DFT results

r²SCAN run on orthorhombic As2 Ni1 Sr1 (100) surface (Cmcm), 8.7 Å thin film finished: mean nearest-neighbour distance = 2.536 Å, z_max − z_min of the slab's atomic positions = 6.667 Å, min. internuclear distance = 2.297 Å
r2SCAN+SOC run on CaPtGe (P21/c), (001) surface, 10.5 Å film finished: density of electronic states g(E) within roughly 0.2 eV on either side of the Fermi level = 0.515 states/eV per atom
r²SCAN run on ScZrIn (P63/mmc), (10-10) surface, 17.3 Å film finished: WF = 3.62 eV
HSEsol run on monoclinic Be2 Hg1 S4 Zn1 (010) surface (Cm), 3.7 Å thin film finished: electron affinity = 3.15 eV